At the r2SCAN+rVV10 level, a free-standing (-111) slab of monoclinic (P21/c) HfO2 with 5 cation layers (surface cell: 2 × 1, adsorbates: none) (remark: not checked against measurements) shows a ⟨M–O⟩ bond length of 2-coordinated surface O atoms of 1.97 angstrom, a mean Bader charge of 2-coordinate oxygen at the surface of -1.21 e, a ⟨M–O⟩ bond length of 3-coordinated surface O atoms of 2.13 angstrom, a mean Bader charge of 3-coordinate oxygen at the surface of -1.33 e, a ⟨M–O⟩ bond length of 4-coordinated surface O atoms of 2.18 angstrom and a mean Bader charge of 4-coordinate oxygen at the surface of -1.35 e.
According to r2SCAN+rVV10, a free-standing (001) slab of nonpolar orthorhombic (Pbcn) Hf0.5Zr0.5O2 with 6 cation layers (indexed with a = 5.0 Å, b = 5.7 Å, c = 5.2 Å, alternating Hf/Zr layers, no adsorbates) (remark: not checked against measurements) has a ⟨M–O⟩ bond length of 2-coordinated surface O atoms of 1.97 angstrom, a mean Bader charge of 2-coordinate oxygen at the surface of -1.26 e, a ⟨M–O⟩ bond length of 3-coordinated surface O atoms of 2.15 angstrom and a mean Bader charge of 3-coordinate oxygen at the surface of -1.37 e.
At the r2SCAN+rVV10 level, a substrate-free ZrO2 film 5 cation layers thick, cut parallel to the (211) plane of the antipolar Pbca crystal (Miller indices referred to a 10.1 × 5.3 × 5.1 Å cell, under +1.5% biaxial strain, clean surfaces) (remark: not checked against measurements) shows a ⟨M–O⟩ bond length of 2-coordinated surface O atoms of 2.00 angstrom, a mean Bader charge of 2-coordinate oxygen at the surface of -1.25 e, a ⟨M–O⟩ bond length of 3-coordinated surface O atoms of 2.19 angstrom, a mean Bader charge of 3-coordinate oxygen at the surface of -1.34 e, a ⟨M–O⟩ bond length of 4-coordinated surface O atoms of 2.21 angstrom and a mean Bader charge of 4-coordinate oxygen at the surface of -1.35 e.